DFT results

Task: estimate the HSE06 result for Nb on Hf's site next to a vacancy of O in monoclinic HfO2 (P21/c) (charge -1, spin 1, on the O site with 4 Hf at a mean 2.20 Å, about C1 symmetry, nucleus: Hf with 7 O at 2.04 to 2.28 Å, 3.32 Å from the atom with the most spin).
Answer: net spin on the atom (in its Voronoi cell) 0.005 electrons and net d spin on the atom (in its PAW sphere) 0.004 electrons

Q: What does r2SCAN on HSE06 geometries give for an osmium-on-silicon substitution (Os_{Si}) in 4H-SiC (4H polytype, charge -1, spin 1/2, on the hexagonal site of Si, about Cs symmetry, nucleus: C with 4 Si at 1.88 to 1.90 Å, 4.77 Å from the atom with the most spin, mean of 2 alike)?
A: The net spin on the atom (in its Voronoi cell) is 0.018 electrons.